First-principles data

[r2SCAN+rVV10] monoclinic (P21/c) HfO2 with Mg on 6.25% of the cation sites and Ta on 12.5% of the cation sites, stress-free, one quasi-random Hf26Ta4Mg2O64 cell (remark: not checked against measurements): direction-averaged optical permittivity = 4.63